With r²SCAN, we obtain for Al₂InBN₄ [P2/m] a mean atomic volume of 9.2 Å³ per atom. Calculations on Sc₂Y₂O [P4/mmm] (at a pressure of 8 GPa) with PBEsol yield a mean atomic volume of 19.0 Å³ per atom. Calculations on Ge₆SSe₄Te [Cm] (at a pressure of 1.5 GPa) with r²SCAN yield a mean atomic volume of 23.0 Å³ per atom. With PBEsol, we obtain for Cu2GeSeS2 [Cc] a mean atomic volume of 18.9 Å³ per atom. With HSE12s, we obtain for Pt₂FeTi [I4/mmm] (remark: doubtful) a mean atomic volume of 14.7 Å³ per atom. With r²SCAN, we obtain for Ta2NbW2Mo4 [C2/m] a mean atomic volume of 16.4 Å³ per atom. With PBEsol, we obtain for Hg2ZnS2Se [I4mm] a mean atomic volume of 20.1 Å³ per atom. With r²SCAN+rVV10, we obtain for Yb₂O₂S (ytterbium oxysulfide) [P3̄m1] (at a pressure of 3 GPa) a mean atomic volume of 14.9 Å³ per atom. With r²SCAN, we obtain for ZnHgPbTe₃ [I4mm] (at a pressure of 3 GPa) a mean atomic volume of 27.5 Å³ per atom. With MS-PBEl, we obtain for Pt₄Se [P4̄2₁c] a mean atomic volume of 15.8 Å³ per atom. With PBEsol, we obtain for Nb7Sn [I4/mmm] a mean atomic volume of 17.9 Å³ per atom. With PBEsol, we obtain for B₃Al₄As₆Bi [Imm2] a mean atomic volume of 19.6 Å³ per atom. With PBEsol, we obtain for Sr₅N₂Se₂ [C2/m] (at a pressure of 2 GPa) a mean atomic volume of 24.7 Å³ per atom. Calculations on GaIn₂BN₄ [Amm2] with r²SCAN yield a mean atomic volume of 11.8 Å³ per atom. With PET-OMat-S (machine-learned potential), we obtain for Ga₃BN₃P [Cm] (at a pressure of 9 GPa) a mean atomic volume of 11.4 Å³ per atom. With HSE06+D3, we obtain for C3ClN [P21/m] (at 1.5 GPa) a mean atomic volume of 16.5 Å³ per atom.